Simulation summary

[r²SCAN+rVV10] HgGeTe (space group P3m1, trigonal), gallium on the mercury site (Ga_Hg), 11.1% Ga-doped: density of states within about 0.4 eV of the Fermi energy = 0.263 states/eV per atom
[HSE] Al2GaP3 (space group C2/m, monoclinic): density of states within about 0.4 eV of the Fermi energy = 0.321 states/eV per atom
[r²SCAN] Pb2ZrNbO6 (space group R3m, rhombohedral), silver on the lead site (Ag_Pb) (site 1 of 2), substituted fraction x = 1/8: density of states within about 0.4 eV of the Fermi energy = 0.295 states/eV per atom
[vdW-DF-cx] TaRuNiCu (space group Pmmm, orthorhombic): density of states within about 0.4 eV of the Fermi energy = 0.351 states/eV per atom
[r²SCAN+SOC] Ti4Ru3 (space group R-3, rhombohedral) (remark: doubtful: the average over energy may be far from the value at the Fermi level itself, and can even change the other way): density of states within about 0.4 eV of the Fermi energy = 0.654 states/eV per atom
[GGA-PBEsol] L12 CoPt3: density of states within about 0.4 eV of the Fermi energy = 1.331 states/eV per atom, spin polarisation in the vicinity of the Fermi level = -42.68 %, highest spin moment of any atom = 1.944 Bohr magnetons [experiment: ordered moment = 1.64 μB (L1_2 ordered, for Co, bulk, chemically ordered, polarized neutron scattering)]
[r²SCAN] Zr2AuB2 (space group Cmmm, orthorhombic), scandium on the zirconium site (Sc_Zr), substituted fraction x = 1/12: density of states within about 0.4 eV of the Fermi energy = 0.461 states/eV per atom
[HSEsol] CaPdCuZn (space group R3m), La substituting for Ca, 1 in 8: density of states within about 0.4 eV of the Fermi energy = 0.346 states/eV per atom
[r²SCAN+SOC] lautite (CuAsS) (space group Pnma): density of states within about 0.4 eV of the Fermi energy = 0.073 states/eV per atom
[HSE] distrontium cuprate (space group Immm, orthorhombic): density of states within about 0.4 eV of the Fermi energy = 0.094 states/eV per atom
[r²SCAN] cobalt distannide (space group I4/mcm, tetragonal), tantalum on the cobalt site (Ta_Co), substituted fraction x = 1/8: density of states within about 0.4 eV of the Fermi energy = 0.516 states/eV per atom
[LDA (VWN)] B2 neptunium monotelluride: density of states within about 0.4 eV of the Fermi energy = 3.111 states/eV per atom, spin polarisation in the vicinity of the Fermi level = 85.12 %, highest spin moment of any atom = 3.999 Bohr magnetons